Simulation summary

Cd2PbS4Sn (space group Pmmm, no. 47) | PET-MAD-S 1.6 (machine-learned potential) | B_0: 60 GPa